[the free ion's multiplets] monoclinic Dy2Sc3S6 [C2/m]: theoretical free-ion effective moment per f ion at 300 K = 10.6 μ_B
[the free ion's multiplets] cubic YbAg [Pm-3m]: theoretical free-ion effective moment per f ion at 300 K = 0.00 μ_B
[the free ion's multiplets] monoclinic Nd2Ti3O9 [C2/m]: theoretical free-ion effective moment per f ion at 300 K = 3.7 μ_B
[the free ion's multiplets] tetragonal YbNiPF [P4/nmm]: theoretical free-ion effective moment per f ion at 300 K = 0.00 μ_B
[the free ion's multiplets] rhombohedral Tm2Zn17 [R-3m]: theoretical free-ion effective moment per f ion at 300 K = 7.6 μ_B
[the free ion's multiplets] NdOs2B2 [Fddd]: theoretical free-ion effective moment per f ion at 300 K = 3.7 μ_B
[the free ion's multiplets] hexagonal YbNiAl [P-62m]: theoretical free-ion effective moment per f ion at 300 K = 4.5 μ_B